Calculated properties

Within r2SCAN+rVV10, heteromorphite (Pb7Sb8S19) is found to have a calculated E_g^dir (with SOC) of 1.31 eV. Experimentally, it has a band gap of 1.4 eV (heteromorphite).